formula	symmetry	case	method	surface energy [J/m²]
CoGa4Al	I4/mcm	(211) surface, no spin	DFT-r2SCAN	1.1